Computed values

[r2SCAN] N3 P1 Si1 (P2_1, monoclinic), neutral V_N defect: change in net spin moment caused by a single vacancy = 1 μ_B
[r2SCAN] FeCo4Al3 (P4/mmm), neutral Co vacancy: change in net spin moment caused by a single vacancy = -0.55 μ_B
[r2SCAN+U] orthorhombic chromium vanadate, neutral v_Cr defect: change in net spin moment caused by a single vacancy = 0.22 μ_B
[r2SCAN+rVV10] KAg2BiS3 (P-1), neutral Bi vacancy: change in net spin moment caused by a single vacancy = 1 μ_B
[r2SCAN] Al2 Hf3 N1 (P4_132, cubic), neutral V_N defect: change in net spin moment caused by a single vacancy = -2.65 μ_B
[r2SCAN+rVV10] Se4 Te1 Zn5 (I-4m2, tetragonal), neutral V_Se defect: change in net spin moment caused by a single vacancy = 0.00 μ_B
[r2SCAN] Hf1 Rh2 Sc1 (Fm-3m, cubic), neutral V_Rh defect: change in net spin moment caused by a single vacancy = 0.00 μ_B
[r2SCAN+rVV10] Cd4ZnTe5 (I-4), neutral Cd vacancy: change in net spin moment caused by a single vacancy = 0.00 μ_B